DFT results

Crystal  System  Theory  Remark  ⟨ICOHP⟩ of intact N–Ga back bonds, before modification, surface N sites taking up 1 added H [eV]  Post-modification mean ICOHP of surviving back bonds to Ga at surface N bonded to 1 added H [eV]
(0001)-oriented GaN with NH2 (θ = 0.75) and NH3 (θ = 0.25) preadsorbed on separate top Ga atoms, plus HCl adsorbed at an areal density of 5.7 × 10¹⁴ cm⁻²  1.05 nm² cell  r²SCAN+rVV10  a rebuilt layer, which a real surface needn't reach; from a provisional projection; the polar slab has an unscreened field  -5.78  -5.56